Computed values

r2SCAN meta-GGA predicts that LaInAl3 [Imma] has an interband contribution to ε<sub>2</sub> at 3 eV of 13 and an interband contribution to ε<sub>2</sub> at 5 eV of 7.3.

r2SCAN meta-GGA gives PtAu [R-3m] a formation energy from the elements of 0.0 eV per atom.

r²SCAN shifted to the HSE06 gap predicts that Rb2GeF4 [Cmcm] has a zero-frequency electronic refractive index of 1.54, an electronic part of the relative permittivity (ε<sub>el</sub>) of 2.37, a n(589 nm) of 1.57, a long-wavelength refractive-index anisotropy of 0.109, a 589 nm birefringence of 0.160 and a reciprocal dispersive power of 19.

r²SCAN+U+rVV10 predicts that tetragonal Tl<sub>2</sub>AgMnCl<sub>6</sub> [I4/m, tetragonal] has a μ_0M_s of 0.19 T and a spin polarization at E<sub>F</sub> of 100 %.